First-principles data

At the r2SCAN ΔSCF on r2SCAN+rVV10 geometries level, a surface O atom (bonded to H and 2 La, and to Zr of the adsorbate; 0.2 Å above the adsorbate-free surface's top heavy atom) beside the adsorbed product of the step O-Zr(NEtMe)3* + H2O → O-Zr(NEtMe)2(OH)* + HNEtMe (earlier: Zr(NEtMe)4 binds at O-H and loses NEtMe as HNEtMe) on hydroxylated hexagonal La₂O₃(0001) (10.0 OH/nm²) (surface coverage 0.83 nm⁻²) (remark: its lab check passed, but had no case like this; one of several forms of this termination; the surface is metastable, as it has a lower form; the substrate's O line converged slowly; the product may have lower forms) shows an O 1s CLS in the initial-state approximation, relative to the substrate peak of 1.62 eV.